Within optB88-vdW//r2SCAN+rVV10, the reaction WOCl4 → WOCl3* + Cl* at a full inhibitor layer of butanethiol (bound by BuSH → C4H9S* + ½ H2; 6.1 per nm²), less one molecule per cell, on bare (110) face of tungsten (1.48 nm² cell) (remark: not checked against measurements; a lower path may exist; its electronic state is in doubt; the inhibitors move aside, over an unknown barrier; the reference layer relaxed to a lower form; the top may be a constrained point on the way into the layer) is found to have a TS energy relative to separated reactants of -1.50 eV. Within HSE06-D3(BJ)//r2SCAN+rVV10, the reaction [C7H5O2]* + Ru(EtCp)2 → EtCp* + [C7H5O2]Ru(EtCp) (Ru(EtCp)2 = bis(ethylcyclopentadienyl)ruthenium) at a full inhibitor layer of benzoic acid (bound by PhCOOH + OH* → C7H5O2* + H2O; 3.4 per nm²) on amorphous SiO2 surface bearing 4.1 OH groups per nm² (1.45 nm² cell) (remark: not checked against measurements; from a constrained structure, not a true saddle; one patch of a glass that a learned potential made; the slab has a lower form) is found to have a TS energy relative to separated reactants of 4.94 eV and an activation barrier from the adsorbed state of 5.78 eV.